First-principles data

According to r2SCAN, the (100) facet of Ba-Ir-In compound BaIrIn2 (space group Cmcm, no. 63) (top layer BaIrIn2, then BaIrIn2) has an out-of-plane displacement of outer barium atoms (positive away from the slab centre) of 0.06 Å, an out-of-plane displacement of outer iridium atoms (positive away from the slab centre) of -0.31 Å and an out-of-plane displacement of outer indium atoms (positive away from the slab centre) of -0.01 Å.
At the r²SCAN+rVV10 level, the (10-11) facet of Sn3As2Se6 (space group P-3, no. 147) (top layer Se, then SnAs) shows an out-of-plane displacement of outer selenium atoms (positive away from the slab centre) of -0.14 Å.